r²SCAN run on Sr4CuAg3 (space group Pmm2, orthorhombic) finished: bulk modulus = 30 GPa
r²SCAN run on Sr2Cu4GeP3 (space group P-4m2, tetragonal) finished: bulk modulus = 91 GPa
r²SCAN run on Ca3PtN (space group Pnma, orthorhombic) finished: bulk modulus = 65 GPa
r²SCAN run on Nb2Ru3Ge2 (space group R3m) finished: bulk modulus = 224 GPa
r2SCAN+rVV10 run on Bi2Te3-type In2Te3 (space group R-3m) finished: bulk modulus = 35 GPa
r²SCAN run on NbWPt6 (space group P-6m2, hexagonal) finished: bulk modulus = 287 GPa
r²SCAN run on Fe9Rh7 (space group Pm-3m, cubic) finished: bulk modulus = 210 GPa
r²SCAN run on PtIn6Si2O9 (space group Fm-3m, cubic) finished: bulk modulus = 148 GPa
r2SCAN+rVV10 run on Li2Ba4Cd3P6 (space group Cmcm, orthorhombic) finished: bulk modulus = 51 GPa
r²SCAN run on B2 DyMg finished: bulk modulus = 42 GPa
r2SCAN+rVV10 run on Rb2TiIBr5 (space group I4mm, tetragonal) finished: bulk modulus = 16 GPa
r2SCAN+U run on ZnMn2F6 (space group Pnnm, orthorhombic) finished: bulk modulus = 57 GPa